First-principles data

TlThSe2Cl in P2_1/m by r2SCAN+rVV10 → 6s orbital population per Tl atom (occupied states) 1.9, Tl 6s-band center vs. VBM (occupied states) -3.76 eV, 6p orbital population per Tl atom (occupied states) 0.8, 6d orbital population per Th atom (occupied states) 2.2, 5f orbital population per Th atom (occupied states) 0.6, Th 5f-band center vs. VBM (occupied states) -1.26 eV
Ba3Mg2Ag7 in R-3m by r2SCAN → resistivity × MFP, worst axis 26.7 ×10⁻¹⁶ Ω m²
BaBi2S4 in Cmcm by r2SCAN+rVV10 → principal EFG component V_zz at the Ba site 7.60 ×10²¹ V/m², barium electric field gradient (EFG) asymmetry parameter 0.08, magnitude of e²qQ/h at the Ba site 43.4 MHz, frequency of the uppermost Ba NQR line 21.7 MHz, principal EFG component V_zz at the Bi site -13.1 ×10²¹ V/m², bismuth electric field gradient (EFG) asymmetry parameter 0.06
Bi2CuO4 in I4cm by r2SCAN → valence-band hole effective mass within the ab plane 1.6 m_0, c-axis hole effective mass 23 m_0
Tl2TcBr6 in Fm-3m by r2SCAN+rVV10 → calculated derivative of the smallest direct gap with respect to ln V 1.54 eV, d(log moment)/d(log volume) 0.16, inverse volume compressibility 23.6 GPa
Ir2Al9 in P21/c by r2SCAN → bulk modulus B 124 GPa
Sr2CuF8 in P-1 by r2SCAN → mean Bader charge on strontium atoms 1.74 e, mean Bader charge on copper atoms 1.60 e, mean Bader charge on fluorine atoms -0.64 e
Ga4Te3 in Pnnm by r2SCAN+rVV10 → Ga–Ga nearest-neighbor distance 2.46 Å, NN Ga–Te separation 2.67 Å
AgCu2SbS4 in I-42m by HSE06+SOC → smallest principal electron effective mass 0.13 m_0, conduction-band effective mass along the heaviest axis 0.18 m_0, n-type DOS effective mass 0.15 m_0, electron effective density of states (Nc) at room temperature 1.4e+18 per cm³, hole effective mass m_h* 0.55 m_0, hole effective mass along the lightest direction 0.40 m_0
Ba4FeRh2O9 in P321 by r2SCAN+U shifted to the HSE06 gap → ordinary index n_o at 589 nm (E ⊥ c) 2.20, n (E ∥ c, λ = 589 nm) 3.07
ScCrF5 in P2_1/c by HSE06 → calculated smallest direct band-gap energy E_g,dir 4.64 eV
HfZn2Al in P4/mmm by r2SCAN → 5d orbital population per Hf atom (occupied states) 3.9, barycentre of the filled part of the Hf 5d band referenced to the Fermi energy -2.08 eV, 3d orbital population per Zn atom (occupied states) 9.9, barycentre of the filled part of the Zn 3d band referenced to the Fermi energy -7.37 eV, 3p orbital population per Al atom (occupied states) 2.7, barycentre of the filled part of the Al 3p band referenced to the Fermi energy -3.28 eV